Relaxed structures from a DFT study of (benzene)(1,3-cyclohexadiene)ruthenium adsorbed on hydroxylated α-Al2O3(0001), with 15.3 bridging OH per nm²

They can include metastable forms and reference structures, such as a clean host or a free molecule. Learned potentials proposed many of the starting structures, and made any amorphous part.

A slab (Al49C12H35O84Ru), relaxed in r2SCAN+rVV10 with the first 35 atoms held:
181
Lattice="12.5758 0 0 -6.2879 10.891 0 0 0 28" pbc="T T F"
Al 0.001 0 5
Al 8.085 1.556 5
Al 3.594 3.112 5
Al -0.897 4.668 5
Al 7.187 6.224 5
Al 2.696 7.78 5
Al -1.796 9.335 5
O 11.002 0.59 5.137
O 1.299 1.069 5.137
O 3.871 1.453 5.137
O 6.511 2.146 5.137
O 9.383 2.625 5.137
O -0.621 3.009 5.137
O 2.019 3.702 5.137
O 4.892 4.181 5.137
O 7.464 4.565 5.137
O -2.472 5.258 5.137
O 0.401 5.737 5.137
O 2.972 6.121 5.137
O 5.612 6.814 5.137
O -4.091 7.293 5.137
O -1.519 7.677 5.137
O 1.121 8.369 5.137
O 3.994 8.848 5.137
O 6.565 9.233 5.137
O -3.37 9.925 5.137
O -0.498 10.404 5.137
O 2.074 10.789 5.137
Al 5.391 1.038 6.002
Al 0.899 2.594 6.002
Al 8.984 4.149 6.002
Al 4.492 5.705 6.002
Al 0.001 7.261 6.002
Al -4.49 8.817 6.002
Al 3.594 10.373 6.002
Al 2.696 0.519 6.281
Al 10.78 2.075 6.281
Al 6.288 3.631 6.281
Al 1.797 5.187 6.281
Al -2.694 6.742 6.281
Al 5.391 8.298 6.281
Al 0.899 9.854 6.28
O 4.275 0.066 7.282
O 6.788 0.559 7.277
O 9.597 0.933 7.278
O -0.216 1.621 7.28
O 2.298 2.115 7.278
O 5.106 2.489 7.279
O 7.868 3.177 7.281
O 10.382 3.671 7.279
O 0.614 4.045 7.279
O 3.377 4.733 7.28
O 5.891 5.227 7.278
O 8.7 5.6 7.279
O -1.115 6.288 7.282
O 1.399 6.782 7.278
O 4.208 7.156 7.278
O 6.971 7.845 7.28
O -3.092 8.338 7.279
O -0.284 8.712 7.279
O 2.478 9.401 7.28
O 4.992 9.895 7.277
O -4.774 10.268 7.278
Al 8.086 1.554 8.149
Al 3.594 3.111 8.15
Al -6.286 10.89 8.149
Al -0.897 4.665 8.154
Al 7.188 6.222 8.151
Al 2.696 7.778 8.15
Al -1.795 9.333 8.152
Al 5.386 1.038 8.611
Al 0.895 2.594 8.612
Al 8.981 4.15 8.611
Al 4.489 5.708 8.611
Al -0.003 7.26 8.612
Al -4.493 8.818 8.612
Al 3.592 10.373 8.611
O 8.359 0.12 9.461
O 11.184 0.48 9.467
O 1.115 0.963 9.464
O 3.87 1.677 9.467
O 6.69 2.031 9.47
O 9.198 2.519 9.464
O -0.624 3.233 9.466
O 2.203 3.59 9.467
O 4.705 4.077 9.464
O 7.461 4.791 9.462
O -2.291 5.144 9.475
O 0.213 5.632 9.468
O 2.97 6.344 9.464
O 5.795 6.702 9.467
O 8.3 7.188 9.467
O -1.52 7.9 9.466
O 1.303 8.257 9.467
O 3.807 8.742 9.463
O 6.563 9.456 9.461
O -3.186 9.813 9.47
O -0.684 10.301 9.468
Al 2.697 0.517 10.391
Al 10.778 2.073 10.395
Al 6.286 3.631 10.383
Al 1.798 5.186 10.388
Al -2.693 6.741 10.39
Al 5.391 8.297 10.391
Al 0.898 9.853 10.383
Al 12.557 0.017 10.716
Al 8.066 1.574 10.716
Al 3.57 3.131 10.72
Al -0.919 4.687 10.728
Al 7.163 6.247 10.721
Al 2.674 7.798 10.72
Al -1.818 9.356 10.724
O 6.953 0.444 11.627
O 9.6 1.113 11.579
O -0.411 1.544 11.617
O 2.444 2 11.608
H 0.345 2.156 11.638
O 5.109 2.663 11.583
O 7.666 3.11 11.599
O -2.038 3.554 11.621
H 8.413 3.733 11.594
O 0.625 4.212 11.569
O 3.172 4.653 11.627
O 6.038 5.113 11.61
H 3.923 5.271 11.648
O 8.702 5.768 11.577
O -1.32 6.209 11.631
O 1.549 6.67 11.611
O 4.213 7.326 11.57
O 6.761 7.765 11.627
O -2.94 8.222 11.614
O -0.274 8.884 11.572
O 2.28 9.329 11.614
O 5.134 9.784 11.592
H 3.034 9.945 11.601
O -4.769 10.432 11.566
O -2.219 10.877 11.632
H 4.819 0.603 11.663
H -0.566 6.824 11.654
H 7.506 8.388 11.656
H 7.396 0.136 12.424
H 2.829 1.718 12.441
H -1.643 3.239 12.439
H 6.434 4.84 12.441
H 1.941 6.388 12.441
H -2.54 7.94 12.44
H 9.704 1.347 12.507
H 5.226 2.999 12.473
H 0.796 4.46 12.476
H 8.848 6.065 12.475
H 4.387 7.572 12.479
H -0.116 9.164 12.474
H 5.463 9.531 12.458
H -4.608 10.671 12.479
H 11.484 0.7 13.609
H 7.13 2.005 13.679
H 9.007 3.622 13.679
H 3.237 9.908 13.733
C 11.105 0.319 14.553
C 7.64 2.223 14.61
C 8.71 3.15 14.607
C 3.738 10.277 14.621
Ru 9.439 1.223 15.547
H 6.487 0.836 15.813
C 11.538 0.79 15.834
H -0.356 1.639 15.822
C 7.272 1.582 15.816
C 9.41 3.417 15.806
H -2.309 4.079 15.794
H 2.363 9.45 16.044
C 3.3 9.998 15.955
H 6.425 10.181 16.835
C 7.937 1.899 17.034
C 9.005 2.814 17.032
H 4.666 8.678 16.969
C 5.47 10.707 16.974
C 4.306 9.713 17.052
H 11.851 0.374 17.909
H 9.549 3.02 17.944
H 7.659 1.395 17.951
H 3.805 9.783 18.021
